HSE06 on r2SCAN geometries predicts that an O atom (bonded to 2 In and 1 Zn; 3.59 Å from the defect) at an O vacancy (charge 0; the missing O was bonded to 2 In and 1 Zn; nearest metals In at 1.8 Å, In at 1.9 Å, Zn at 2.0 Å, Ga at 3.0 Å and Zn at 3.4 Å) in amorphous InGaZnO4 cooled from the melt at 3 K/ps (remark: such values missed their lab check; a learned potential made the glass; the sign means little, as η is near 1) has a quadrupole coupling C_Q of ¹⁷O of 5.00 MHz.